Q: What does DFT (PBEsol) give for Cs2SbO3F (I4mm)?
A: The average volume per atom is 18 Å³/atom.

Task: estimate the DFT (PBEsol) result for InGa4AlN6 (P3m1) (remark: doubtful).
Answer: static k value 11

Task: estimate the DFT (PBEsol) result for K4BeAs2 (R-3m).
Answer: min. optical phonon freq. at Γ (imag. as negative) 39.91 1/cm

Task: estimate the evGW0@r2SCAN result for Be2Hg2STe3 (Pmm2) (-3% biaxial strain parallel to (001), zero out-of-plane strain).
Answer: computed bandgap 1.2 eV

Q: What does PET-OMAD-S (machine-learned potential) give for Co2Al3Si (Pn-3m)?
A: The v_t (polycrystal) is 3.838 km/s and the Debye temperature (elastic) is 529.1 K.

Task: estimate the DFT (PBEsol) result for In5AlAs6 (P3m1) (-1.5% uniaxial strain along [1-100]).
Answer: min. optical phonon freq. at Γ (imag. as negative) 27.55 1/cm

Task: estimate the HSE06 hybrid DFT result for TlGeI3 (R-3) (remark: without LO-TO splitting).
Answer: top zone-centre optical mode 173 1/cm

Q: What does DFT-LDA give for MgTlP (P4/nmm) (remark: doubtful: it relaxed to a cell whose proportions differ from the given one's by over 8%)?
A: The average volume per atom is 22 Å³/atom.

Q: What does r2SCAN meta-GGA give for LaBiO2Te (I4mm)?
A: The min. optical phonon freq. at Γ (imag. as negative) is 39.81 1/cm.

Q: What does r2SCAN meta-GGA give for CsCl-type TiRu (under uniaxial strain of -3% in the [111] direction) (remark: without LO-TO splitting)?
A: The top zone-centre optical mode is 249 1/cm.

Q: What does PET-OMAD-S (machine-learned potential) give for LaSnP2 (P4/mmm)?
A: The average volume per atom is 25 Å³/atom.

Task: estimate the BLYP result for CaO3 (Aea2).
Answer: computed bandgap 2.5 eV

Q: What does HISS+SOC give for YGaOSe2 (P4/nmm)?
A: The average volume per atom is 19 Å³/atom.

Q: What does DFT (PBEsol) give for BaCaAgBi (F-43m)?
A: The min. optical phonon freq. at Γ (imag. as negative) is 53.10 1/cm.

Task: estimate the BEEF-vdW result for TiCu5 (Cmmm).
Answer: E_form 0.0 eV atom⁻¹

Q: What does DFT-LDA give for Cs3RbN6Br2 (P4) (remark: doubtful)?
A: The hole eff. mass (directional harmonic avg.) is 2.413 m0.

Task: estimate the HSE06@PBE result for CaZn2P2 (P-3m1).
Answer: computed lowest direct band-gap energy E_dir 1.919 eV

Task: estimate the r2SCAN meta-GGA result for ordered YTe0.5S0.5 (R3m).
Answer: electronic DOS in a window of about ±0.2 eV centered on the Fermi energy 0.176 states/eV per atom, average electron speed at the Fermi level 3.263 10⁵ m/s, VRH shear modulus G 48.96 GPa, E_VRH 121.8 GPa, elastic modulus C11 131.0 GPa and elastic modulus C12 42.54 GPa

Task: estimate the r2SCAN meta-GGA result for In2SbGaAlAs5 (Cm) (uniaxial [001] strain of +4.5%, laterally clamped) (remark: without LO-TO splitting).
Answer: top zone-centre optical mode 331 1/cm

Q: What does DFT-LDA give for Ti6Ga2O (Fm-3m)?
A: The average volume per atom is 14 Å³/atom.

Task: estimate the DFT (PBEsol) result for HfTiTaN3 (I4mm).
Answer: min. optical phonon freq. at Γ (imag. as negative) 111.6 1/cm

Q: What does r2SCAN meta-GGA give for ordered Mg0.6Zn0.2Cd0.2 (Imm2) (under an applied pressure of 0.5 GPa)?
A: The average volume per atom is 21 Å³/atom.

Task: estimate the vdW-DF-C09 result for VPtGa (F-43m).
Answer: average volume per atom 17 Å³/atom

Task: estimate the DFT (PBEsol) result for Y2RuNiZn (Imm2) (remark: without LO-TO splitting).
Answer: top zone-centre optical mode 212 1/cm